Computed values

Formula & System & Method & Remark & Result \\
\hline
bilayer of GaSe-type GaInS2 (S-Ga-In-S from the bottom) on PtSe2 in AbC BccB stacking & sites lettered from the bottom, anions in capitals, strained to a common lattice & r2SCAN+rVV10 & not checked against measurements & energy of the top of the valence band measured from the vacuum level on the upper side, at 0.21 of the distance from Γ to K -6.263 eV; layer 1 character of the valence-band maximum (bottom layer = 1) 73 %; layer 2 character of the valence-band maximum (bottom layer = 1) 27 %; E$_{CBM}$ − E$_{vac}$(top) at 0.48 of the way from Γ to M -4.742 eV; contribution of layer 1 from the bottom to the conduction band minimum 96 %; contribution of layer 2 from the bottom to the conduction band minimum 4 % \\
R-type (parallel) bilayer GaSe with the stacking sequence AbbA BccB & at +2% biaxial strain, sites lettered from the bottom, anions in capitals & HSE06 on r2SCAN+rVV10 geometries & not checked against measurements & energy of the top of the valence band measured from the vacuum level on the upper side, at 0.14 of the distance from Γ to K -5.898 eV; layer 1 character of the valence-band maximum (bottom layer = 1) 49 %; layer 2 character of the valence-band maximum (bottom layer = 1) 51 %; zone-center conduction-band minimum (CBM) measured from the upper-surface vacuum level -3.926 eV; contribution of layer 1 from the bottom to the conduction band minimum 50 %; contribution of layer 2 from the bottom to the conduction band minimum 50 % \\
a parallel bilayer of GaSe-type AlSe on ZrS2 in AbC AbbA stacking & sites lettered from the bottom, anions in capitals, strained to a common lattice & rev-vdW-DF2 & not checked against measurements & vacuum-aligned VBM (upper-side vacuum) -6.023 eV; conduction band minimum relative to the top vacuum level -5.327 eV \\
untwisted (0°) bilayer of MgCl$_2$ atop PtSe$_2$ with the bottom-to-top stacking sequence AbC BcA & sites lettered from the bottom, anions in capitals, strained to a common lattice & rev-vdW-DF2 & not checked against measurements & vacuum-aligned VBM (upper-side vacuum) -5.645 eV; conduction band minimum relative to the top vacuum level -4.364 eV \\